Calculated properties

DFT-r2SCAN run on cubic molybdenum [Im-3m], sheared along [11-1] on (112), cell otherwise free to relax (remark: past the first instability in r2SCAN) finished: bond length d of the most stretched Mo–Mo pair at a shear strain of 28% = 3.173 Å, bond length d of the most stretched Mo–Mo pair at a shear strain of 31.5% = 3.232 Å, bond length d of the most stretched Mo–Mo pair at a shear strain of 35% = 3.293 Å, bond length d of the most stretched Mo–Mo pair at a shear strain of 38.5% = 3.358 Å, bond length d of the most stretched Mo–Mo pair at a shear strain of 42% = 3.453 Å